Calculations on ordered Ba₀.₅Sr₀.₅Ag₂ (space group P6/mmm) with r²SCAN yield a volume of 28 Å³/atom.